Calculated properties

Calculations on trigonal Cs6OSe2 in P-3m1, no. 164 with r²SCAN yield an ε(0) of 14.4.